Simulation summary

formula  symmetry  system  functional  remark  algebraically smallest eigenvalue of P_ij, the elastic dipole tensor, in the -3 charge state with E_F at the valence-band edge (positive if the crystal expands) [eV]  elastic dipole tensor, middle principal component, q = -3, E_F at VBM, positive if the defect expands the lattice [eV]  largest principal value of the elastic dipole tensor in charge state -3 with the Fermi level at the VBM (positive for lattice expansion) [eV]
beta-silicon nitride  P6_3/m  Au_Si defect, most stable configuration of each charge state  r²SCAN  not checked against measurements  12.9  23.8  29.3